Simulation summary

1. H-loss channel forming SiH(SiH₃)₂⁻ in DEA to gaseous Si₃H₈: ωB97M-V//ωB97X-D3(BJ) (remark: not checked against measurements) thermochemical threshold at 0 K 1.45 eV